Computed values

Compound	Space group	System	Theory	Remark	Work function [eV]	measured
monoclinic tungsten diphosphide	-	(110) surface plane, 11.6 Å thick film	DFT (PBEsol)	-	4.96	-
PtCu4	Immm	(001) surface, 19.5 Å film	DFT (PBEsol)	-	4.54	-
tin germanide (SnGe)	Pmm2, #25	(100) surface plane, hydrogen-terminated film, 15.3 Å thick	DFT (PBE)	-	4.40	-
TiSiC$_2$	P3m1, #156	(11-20) surface plane, 4.8 Å thick film	WC	-	4.03	-
intermetallic Ca$_3$Au	Pnma, #62	(010) surface plane, 14.6 Å thick film	DFT (PBEsol)	-	2.70	-
osmium disulfide (OsS$_2$)	Pnnm, #58	(100) surface plane, 13.5 Å thick film	DFT (PBEsol)	-	4.95	-
fluorite-type cobalt disilicide	Fm-3m, #225	(111) surface plane, 15.3 Å thick film	r2SCAN+rVV10	-	5.29	CoSi2 (Fm-3m): work function 4.55 eV (polycrystal)
barium magnesium nitride (BaMg$_2$N$_2$)	-	slab model of the (110) surface, around 11 Å in thickness, indices relative to the ordered structure's axes, outermost Ba exchanged for Ca	DFT (PBE)	doubtful	3.33	-
tantalum niobium germanide (Ta$_2$NbGe$_6$)	C222, #21	(001) surface plane, 6.8 Å thick film	DFT (PBEsol)	-	4.44	-
rock-salt HfN	Fm-3m	(001) surface, 6.7 Å film	DFT (PBEsol)	-	2.27	HfN (Fm-3m): work function 3.7 eV
ZrTaCN	R3m	(11-20) surface, 8.0 Å film	MS2	-	3.34	-
MnBi	P63/mmc	(10-10) surface, 14.6 Å film	DFT (PBEsol)	-	4.35	-